Formula & System & Theory & Remark & C_Q(¹⁷O) [MHz] & ηQ \\
\hline
a-InGaZnO4 (cooling rate 270 K/ps) & O atom (bonded to 1 In and 3 Zn; 3.84 Å from the defect) at interstitial H (charge +1; as a hydroxyl; nearest metals Zn at 2.2 Å, Ga at 2.4 Å, Zn at 2.6 Å, Zn at 2.7 Å and In at 2.7 Å) & DFT-r2SCAN & such values missed their lab check; a learned potential made the glass & 1.64 & 0.24 \\